According to PET-OMat-S (machine-learned potential), tetragonal BaTiO$_3$ (space group P4mm, #99) (+1% (001) biaxial strain) has a lowest optical phonon at the zone centre (negative if imaginary) of -201.0 cm⁻¹.
At the DFT (PBE) level, an atomically thin sheet of ZnCl$_2$ (in-plane strain: +2%, biaxial) shows a lowest optical phonon at the zone centre (negative if imaginary) of 108.0 cm⁻¹.
According to PET-OMat-S (machine-learned potential), NbCo2Ni (space group P4/mmm) has a lowest optical phonon at the zone centre (negative if imaginary) of 113.5 cm⁻¹.
At the Stillinger-Weber (force field) level, an atomically thin sheet of WMoS$_2$Se$_2$ (in-plane strain: +3.2%, biaxial) shows a lowest optical phonon at the zone centre (negative if imaginary) of 73.09 cm⁻¹.
According to rigid-ion Morse (force field), GeSiO4 (space group Pmn21) (+4.5% shear strain between [001] and [100]) has a lowest optical phonon at the zone centre (negative if imaginary) of 145.3 cm⁻¹.
At the DFT (PBE) level, PbSnO$_2$Se (space group P4/mmm, #123) shows a lowest optical phonon at the zone centre (negative if imaginary) of -134.8 cm⁻¹.
According to DFT (PBEsol), LaTeCl (space group P4/nmm) has a lowest optical phonon at the zone centre (negative if imaginary) of 60.95 cm⁻¹.
At the DFT (r2SCAN) level, MgZnHf$_2$O$_6$ (space group R3, #146) shows a lowest optical phonon at the zone centre (negative if imaginary) of 116.2 cm⁻¹.
According to DFT (PBE), an atomically thin sheet of HfSeTe has a lowest optical phonon at the zone centre (negative if imaginary) of 90.24 cm⁻¹.
According to DFT (PBEsol), YNiBi (space group F$\bar{4}$3m, #216) (using the YPdBi cell parameters) has a lowest optical phonon at the zone centre (negative if imaginary) of 123.2 cm⁻¹.
According to PET-OMat-S (machine-learned potential), TiTaNb$_2$Co$_4$ (space group Amm2, #38) has a lowest optical phonon at the zone centre (negative if imaginary) of 109.0 cm⁻¹.
At the SevenNet-0 (machine-learned potential) level, Ag$_3$AlO$_3$ (space group R32, #155) shows a lowest optical phonon at the zone centre (negative if imaginary) of -98.09 cm⁻¹.
According to MACE-MPA-0 (machine-learned potential), Pb$_2$HfTiO$_6$ (space group P4/mmm, #123) has a lowest optical phonon at the zone centre (negative if imaginary) of -241.0 cm⁻¹.
At the DFT (LDA) level, an atomically thin sheet of TiSnSe$_4$ shows a lowest optical phonon at the zone centre (negative if imaginary) of 14.68 cm⁻¹.
At the MACE-MPA-0 (machine-learned potential) level, KScHf$_2$O$_6$ (space group Amm2, #38) shows a lowest optical phonon at the zone centre (negative if imaginary) of 82.14 cm⁻¹.
According to GFN1-xTB (tight binding), ZrSe$_2$ (space group P$\bar{3}$m1, #164) (+2% strain along [1$\bar{1}$00], no Poisson relaxation) (remark: doubtful: it relaxed to a cell whose proportions differ from the given one's by over 8%) has a lowest optical phonon at the zone centre (negative if imaginary) of 115.8 cm⁻¹.